Calculated properties

At the r2SCAN meta-GGA level, orthorhombic Ba$_{4}$CuAgO$_{8}$ (space group Cmmm) shows a volume of 15 Å³ per atom.
According to PET-MAD-S 1.6 (machine-learned potential), trigonal Ba$_{4}$In$_{3}$GaBi$_{4}$ (space group P3m1) has a volume of 37 Å³ per atom.
At the r2SCAN meta-GGA level, monoclinic BaCu$_{2}$O$_{3}$ (space group P2/m) shows a volume of 15 Å³ per atom.
At the GGA-PBEsol level, Y₄AlCl₅ (space group No. 12) shows a volume of 26 Å³ per atom.